First-principles data

PBEsol+DMFT gives a (001)-oriented surface of GeMn2 (I4/mmm) (12.3 Å thick) a largest lasting moment of a d shell in the paramagnet of 2.521 μB and a largest instantaneous moment of a d shell of 2.952 μB.

PBEsol+DMFT predicts that a neutral Si vacancy in YNi2SiP (I4mm) (25-atom cell) has a largest lasting moment of a d shell in the paramagnet of 0.066 μB and a largest instantaneous moment of a d shell of 0.978 μB.

PBEsol+DMFT gives a (001)-oriented surface of CMg2Ni4 (I41/amd) (5.6 Å thick) a largest lasting moment of a d shell in the paramagnet of 0.107 μB, a largest instantaneous moment of a d shell of 0.996 μB and a mass enhancement of the quasiparticles of 1.283.

PBEsol+DMFT gives substitutional Na on the Ca site (6-fold site) in Ca2LaO6Ru (Pc) (substituted fraction x = 1/8) (remark: not the ground state) a largest lasting moment of a d shell in the paramagnet of 2.226 μB and a largest instantaneous moment of a d shell of 2.587 μB.

PBEsol+DMFT predicts that a (100)-oriented surface of BaPRu (P4/nmm) (4.0 Å thick) has a largest lasting moment of a d shell in the paramagnet of 0.159 μB, a largest instantaneous moment of a d shell of 1.426 μB and a mass enhancement of the quasiparticles of 1.105.

PBEsol+DMFT predicts that neutral Fe on the Mg site in Fe2Mg (Fd-3m) (periodic cell with 24 atoms) has a largest lasting moment of a d shell in the paramagnet of 2.642 μB and a largest instantaneous moment of a d shell of 2.816 μB.

PBEsol+DMFT predicts that ordered Ta0.5Nb0.5CoP (Pmn21) has a largest lasting moment of a d shell in the paramagnet of 0.153 μB, a largest instantaneous moment of a d shell of 1.707 μB and a mass enhancement of the quasiparticles of 1.234.

PBEsol+DMFT gives substitutional Nb on the Te site in Li2MnO6Te (R3) (substituted fraction x = 1/4) a largest lasting moment of a d shell in the paramagnet of 2.957 μB and a largest instantaneous moment of a d shell of 3.160 μB.

PBEsol+DMFT gives substitutional Co on the Zn site in chalcopyrite As2SiZn (substituted fraction x = 1/8) a largest lasting moment of a d shell in the paramagnet of 2.726 μB and a largest instantaneous moment of a d shell of 2.803 μB.

PBEsol+DMFT gives the (100) surface of FePt (C2/m) (13.0 Å film) a largest lasting moment of a d shell in the paramagnet of 2.783 μB and a largest instantaneous moment of a d shell of 2.949 μB.

PBEsol+DMFT gives a (100)-oriented surface of IrLaPRhSn (P4/nmm) (6.2 Å thick) a largest lasting moment of a d shell in the paramagnet of 0.058 μB, a largest instantaneous moment of a d shell of 1.179 μB and a mass enhancement of the quasiparticles of 1.044.

PBEsol+DMFT gives Sn substituting for Li in ilmenite-type LiNbO3 (R-3) (1 in 8) a largest lasting moment of a d shell in the paramagnet of 0.659 μB and a largest instantaneous moment of a d shell of 1.470 μB.

PBEsol+DMFT gives Mo substituting for Cr (12-fold site) in Cr5P4 (I4/m) (1 in 15) a largest lasting moment of a d shell in the paramagnet of 0.472 μB and a largest instantaneous moment of a d shell of 1.983 μB.

PBEsol+DMFT gives substitutional Al on the Ti site in anti-CdI2-type OTi2 (P-3m1) (substituted fraction x = 1/18) a largest lasting moment of a d shell in the paramagnet of 0.108 μB and a largest instantaneous moment of a d shell of 1.584 μB.

PBEsol+DMFT gives a sheet of PdSnS4 (P2/m) (1 layer) a largest lasting moment of a d shell in the paramagnet of 0.020 μB and a largest instantaneous moment of a d shell of 0.989 μB.

PBEsol+DMFT predicts that a (0001) film of Ni2Sn3 (about 12 Å thick, with Al for the outermost Sn) has a largest lasting moment of a d shell in the paramagnet of 0.030 μB, a largest instantaneous moment of a d shell of 0.967 μB and a mass enhancement of the quasiparticles of 1.130.

PBEsol+DMFT predicts that AuTiZn2 (P4/mmm) has a largest lasting moment of a d shell in the paramagnet of 0.611 μB, a largest instantaneous moment of a d shell of 1.821 μB and a mass enhancement of the quasiparticles of 1.448.

PBEsol+DMFT gives substitutional Zr on the Hf site in C14 HfMn2 (substituted fraction x = 1/12) a largest lasting moment of a d shell in the paramagnet of 1.879 μB and a largest instantaneous moment of a d shell of 2.749 μB.

PBEsol+DMFT gives MnCo5Zn2 (I4/mmm) a largest lasting moment of a d shell in the paramagnet of 2.896 μB and a largest instantaneous moment of a d shell of 3.221 μB.

PBEsol+DMFT predicts that a (111)-oriented surface of δ-Cr (4.2 Å thick) has a largest lasting moment of a d shell in the paramagnet of 4.526 μB and a largest instantaneous moment of a d shell of 4.587 μB.

PBEsol+DMFT predicts that D019 Ir3Mo has a largest lasting moment of a d shell in the paramagnet of 0.077 μB and a largest instantaneous moment of a d shell of 1.753 μB.

PBEsol+DMFT gives Cl6GeRbV (P312) a largest lasting moment of a d shell in the paramagnet of 2.032 μB and a largest instantaneous moment of a d shell of 2.241 μB.

PBEsol+DMFT gives a (11-20)-oriented surface of AsMo (P-6m2) (6.6 Å thick) a largest lasting moment of a d shell in the paramagnet of 0.589 μB, a largest instantaneous moment of a d shell of 1.934 μB and a mass enhancement of the quasiparticles of 1.379.

PBEsol+DMFT predicts that CsVAs2S7 (C2) has a largest lasting moment of a d shell in the paramagnet of 2.031 μB and a largest instantaneous moment of a d shell of 2.359 μB.

PBEsol+DMFT gives a (0001)-oriented surface of Pd3V (P63/mmc) (6.6 Å thick) a largest lasting moment of a d shell in the paramagnet of 2.134 μB and a largest instantaneous moment of a d shell of 2.703 μB.

PBEsol+DMFT predicts that substitutional Mg on the In site in CrInO2 (R-3m) (substituted fraction x = 1/7) has a largest lasting moment of a d shell in the paramagnet of 2.909 μB and a largest instantaneous moment of a d shell of 3.058 μB.

PBEsol+DMFT predicts that Fe2AlB2 (P4/mbm) has a largest lasting moment of a d shell in the paramagnet of 0.806 μB and a largest instantaneous moment of a d shell of 1.797 μB.

PBEsol+DMFT gives Pd4Ag5 (I4/mmm) a largest lasting moment of a d shell in the paramagnet of 0.000 μB, a largest instantaneous moment of a d shell of 0.569 μB and a mass enhancement of the quasiparticles of 1.024.

PBEsol+DMFT predicts that the (001) surface of NiBiSe (P213) (9.2 Å film) has a largest lasting moment of a d shell in the paramagnet of 0.278 μB, a largest instantaneous moment of a d shell of 1.022 μB and a mass enhancement of the quasiparticles of 1.471.

PBEsol+DMFT predicts that BaCaCo2O5 (P4/mmm) has a largest lasting moment of a d shell in the paramagnet of 3.619 μB and a largest instantaneous moment of a d shell of 3.663 μB.

PBEsol+DMFT predicts that substitutional Ni on the vanadium site in F6LiRb2V (Fm-3m) (substituted fraction x = 1/4) has a largest lasting moment of a d shell in the paramagnet of 1.957 μB and a largest instantaneous moment of a d shell of 2.101 μB.

PBEsol+DMFT predicts that Cr2Mn3Al (P4/mmm) has a largest lasting moment of a d shell in the paramagnet of 0.421 μB, a largest instantaneous moment of a d shell of 1.982 μB and a mass enhancement of the quasiparticles of 1.380.